Computed values

K3Bi3Te2SSe3 [Cm]
functional: r2SCAN meta-GGA
calculated minimum direct energy gap: 1.534 eV

gallium aluminum nitride (GaAlN2) [P4/nmm]
functional: DFT (PBEsol)
calculated minimum direct energy gap: 2.232 eV